Computed values

DFT (PBEsol) gives ordered BeSe0.5Te0.5 [P-4m2, #115] an average high-frequency dielectric constant of 6.913, a direction-averaged n(0) of 2.629 and a birefringence (n_e − n_o) of 0.002.